First-principles data

| compound | space group | system | theory | remark | largest eigenvalue of the on-site force-constant matrix (all other atoms held fixed) [eV/Å²] | on-site IFC (intermediate axis, other atoms fixed) [eV/Å²] | on-site IFC (softest axis, other atoms fixed) [eV/Å²] |
|---|---|---|---|---|---|---|---|
| wurtzite AlN | P63mc | B on Al's site next to Li on Al's site, charge -1, C1 symmetry, atom: the defect's B, with 4 N as neighbours | r²SCAN | further local modes may be missing | 19.1 | 15.9 | 12.0 |